Calculated properties

Formula  System  Method  Remark  Result
otherwise clean GaP(001)-2×4 with mixed dimers  reaction C2H5* + H* → C2H6(g) (recombinative desorption) at the two atoms of one dimer (Ga-C2H5 and P-H), 2.36 nm² cell  r2SCAN+rVV10  the surface rearranged as it relaxed; charges from the smooth valence density  Bader atomic charge on the reacting Ga centre at the saddle point 0.54 e; Bader atomic charge on the reacting P centre at the saddle point -0.73 e; Bader atomic charge on the reacting H centre at the saddle point 0.08 e; Bader atomic charge on the reacting C centre at the saddle point -0.29 e
bare (010) surface of β-Ga<sub>2</sub>O<sub>3</sub>  etch step SOCl2(g) → Cl (on 2 Ga) + SOCl (on 1 Ga and 1 O) (SOCl2 breaking its S-Cl bond), 1.37 nm² supercell  r2SCAN+rVV10  the surface is metastable, as it has a lower form; charges from the smooth valence density  partial charge (Bader) on the reacting gallium at the transition state 1.82 e; partial charge (Bader) on the reacting oxygen at the transition state -1.13 e; partial charge (Bader) on the reacting sulfur at the transition state 1.72 e; partial charge (Bader) on the reacting chlorine at the transition state -0.39 e
GaN(0001) with three Cl for every four top Ga atoms  ligand transfer Cl* + Hhfac → hfac* + HCl, which hands hfac to a top Ga atom (originally bonded to 3 N and 2 Cl), surface unit cell of 1.05 nm²  r2SCAN+rVV10  the polar slab has an unscreened field  QTAIM charge of the reacting Ga atom in the transition state 1.75 e; QTAIM charge of the reacting Cl atom in the transition state -0.29 e; QTAIM charge of the reacting H atom in the transition state 0.39 e; QTAIM charge of the reacting O atom in the transition state -1.24 e